O vacancy with 2 N in place of 2 O beside it near the interface of monoclinic HfO2(001) on amorphous SiO2, 0.7 Å into the monoclinic HfO2 from interface 1
functional: HSE06
remark: one site in one model; involves a charge at which two N have bonded as N2 or its anion; the defect moves or rebonds away from this site
total spin magnetization in charge state +5: 1 μB
peak single-atom spin from Hirshfeld population analysis, on N, in the +5 charge state: 0.59 μB

vacant Si site near the SiO2/Si(001) interface (structural model 3), 4.9 Å into the Si from interface 1, at a site bonded to 4 Si
functional: HSE06
remark: one site in one model
total spin magnetization in charge state +1: 1 μB
shortest Si···Si separation across the vacancy, charge state +1: 2.78 Å
peak single-atom spin from Hirshfeld population analysis, on Si, in the +1 charge state: 0.42 μB